First-principles data

- a-InGaZnO4, In atom (bonded to 6 O; 3.80 Å from the defect) at interstitial H (charge -1; as H on metal; nearest metals In at 1.7 Å, Ga at 2.4 Å, In at 2.6 Å, In at 3.1 Å and In at 3.2 Å): HSE06 on r2SCAN geometries (remark: such values missed their lab check, which had only other elements; a learned potential made the glass; usually not the lowest form at this charge) C_Q(¹¹⁵In) -121 MHz
- amorphous oxide with a metal composition of In:Ga:Zn = 1:2:1, In atom (neighbours O at 2.06, 2.07, 2.17 and 2.29 Å; H at 1.77 Å; nearest metal Ga at 3.07 Å; 1.77 Å from the defect) at an O vacancy holding two H (charge 0; as two H on metals; the missing O was bonded to 3 In; nearest metals In at 2.1 Å, In at 2.1 Å, In at 2.1 Å, Ga at 3.2 Å and Zn at 3.7 Å): r²SCAN (remark: such values missed their lab check, which had only other elements; a learned potential made the glass) C_Q(¹¹⁵In) -266 MHz, EFG tensor asymmetry 0.74
- amorphous oxide with a metal composition of In:Ga:Zn = 3:1:2, In atom (bonded to 5 O; to 4 O without the defect; 3.71 Å from the defect) at an O vacancy holding one H (charge +1; as H on metal; the missing O was bonded to 3 In; nearest metals In at 2.0 Å, In at 2.3 Å, In at 2.5 Å, Zn at 3.6 Å and In at 3.7 Å): LAK on r2SCAN geometries (remark: such values missed their lab check, which had only other elements; a learned potential made the glass; the sign means little, as η is near 1) C_Q(¹¹⁵In) 110 MHz
- amorphous oxide with a metal composition of In:Ga:Zn = 4:1:1, In atom (bonded to 6 O at 2.10 to 2.53 Å), defect-free, melt-quenched sample 4: r2SCAN with semicore states (remark: such values missed their lab check, which had only other elements; a learned potential made the glass) C_Q(¹¹⁵In) -118 MHz
- amorphous In-Zn oxide (In:Zn = 5:1), In atom (bonded to 5 O and 1 H; to 5 O without the defect; 1.98 Å from the defect) at an O vacancy holding one H (charge +1; as H on metal; the missing O was bonded to 4 In; nearest metals In at 2.2 Å, In at 2.3 Å, In at 2.5 Å, In at 2.7 Å and Zn at 2.9 Å): LAK on r2SCAN geometries (remark: such values missed their lab check, which had only other elements; a learned potential made the glass; the sign means little, as η is near 1) C_Q(¹¹⁵In) 225 MHz
- amorphous In2O3, In atom (bonded to 5 O at 2.09 to 2.32 Å), defect-free, quenched sample 2: HSE06 on r2SCAN geometries (remark: such values missed their lab check, which had only other elements; a learned potential made the glass) C_Q(¹¹⁵In) 253 MHz
- amorphous ternary oxide containing indium and gallium in a mole ratio of 1 to 2, In atom (bonded to 6 O at 2.12 to 2.29 Å), defect-free, melt-quenched sample 2: HSE06 on r2SCAN geometries (remark: such values missed their lab check, which had only other elements; a learned potential made the glass) C_Q(¹¹⁵In) 208 MHz
- amorphous oxide with a metal composition of In:Ga:Zn = 10:1:1, In atom (bonded to 4 O; 3.08 Å from the defect) at an O vacancy holding one H (charge +1; as H on metal; the missing O was bonded to 3 In; nearest metals In at 2.0 Å, In at 2.3 Å, In at 2.4 Å, In at 3.1 Å and In at 3.6 Å): HSE06 on r2SCAN geometries (remark: such values missed their lab check, which had only other elements; a learned potential made the glass) C_Q(¹¹⁵In) 175 MHz
- amorphous oxide with a metal composition of In:Ga:Zn = 5:1:6, In atom (bonded to 5 O; 2.78 Å from the defect) at interstitial H (charge +1; as a hydroxyl; nearest metals Zn at 2.2 Å, Zn at 2.3 Å, Zn at 2.4 Å, In at 2.8 Å and In at 2.9 Å): r²SCAN (remark: such values missed their lab check, which had only other elements; a learned potential made the glass) C_Q(¹¹⁵In) 319 MHz, EFG tensor asymmetry 0.49
- amorphous ternary oxide containing indium and gallium in a mole ratio of 1 to 1, In atom (bonded to 6 O at 2.07 to 2.51 Å), defect-free, melt-quenched sample 2: LAK on r2SCAN geometries (remark: such values missed their lab check, which had only other elements; a learned potential made the glass) C_Q(¹¹⁵In) 261 MHz
- amorphous oxide with a metal composition of In:Ga:Zn = 4:2:3, In atom (bonded to 7 O; 3.69 Å from the defect) at an O vacancy holding one H (charge +1; as H on metal; the missing O was bonded to 2 In and 2 Zn; nearest metals Zn at 1.8 Å, Zn at 1.9 Å, In at 2.0 Å, In at 2.6 Å and In at 3.7 Å): r²SCAN (remark: such values missed their lab check, which had only other elements; a learned potential made the glass) C_Q(¹¹⁵In) -141 MHz, EFG tensor asymmetry 0.54
- amorphous oxide with a metal composition of In:Ga:Zn = 3:1:1, In atom (bonded to 5 O; 2.97 Å from the defect) at an O vacancy holding one H (charge +1; as H on metal; the missing O was bonded to 1 In and 3 Zn; nearest metals Zn at 2.0 Å, Zn at 2.1 Å, Zn at 2.4 Å, In at 2.5 Å and In at 3.0 Å): LAK on r2SCAN geometries (remark: such values missed their lab check, which had only other elements; a learned potential made the glass) C_Q(¹¹⁵In) -169 MHz
- amorphous oxide with a metal composition of In:Ga:Zn = 2:2:1, In atom (bonded to 5 O; 3.52 Å from the defect) at interstitial H (charge +1; as a hydroxyl; nearest metals Ga at 2.4 Å, Zn at 2.5 Å, Ga at 2.5 Å, Ga at 2.8 Å and In at 2.9 Å): HSE06 on r2SCAN geometries (remark: such values missed their lab check, which had only other elements; a learned potential made the glass; includes a lasting rearrangement of the glass) C_Q(¹¹⁵In) 329 MHz
- amorphous oxide with a metal composition of In:Ga:Zn = 5:1:3, In atom (bonded to 5 O; 3.78 Å from the defect) at an O vacancy (charge +2; the missing O was bonded to 3 In and 1 Zn; nearest metals In at 2.3 Å, In at 2.3 Å, Zn at 2.6 Å, In at 2.6 Å and In at 3.7 Å): HSE06 on r2SCAN geometries (remark: such values missed their lab check, which had only other elements; a learned potential made the glass; the sign means little, as η is near 1) C_Q(¹¹⁵In) 131 MHz
- amorphous ternary oxide containing indium and zinc in a mole ratio of 2 to 1, In atom (bonded to 5 O; 3.77 Å from the defect) at interstitial H (charge -1; as H on metal; nearest metals In at 1.8 Å, In at 1.9 Å, Zn at 2.9 Å, In at 3.0 Å and Zn at 3.4 Å): r²SCAN (remark: such values missed their lab check, which had only other elements; a learned potential made the glass; usually not the lowest form at this charge) C_Q(¹¹⁵In) 248 MHz, EFG tensor asymmetry 0.67
- amorphous oxide with a metal composition of In:Ga:Zn = 2:1:1, In atom (bonded to 5 O at 2.02 to 2.52 Å), defect-free, melt-quenched sample 2: r2SCAN with semicore states (remark: such values missed their lab check, which had only other elements; a learned potential made the glass) C_Q(¹¹⁵In) -242 MHz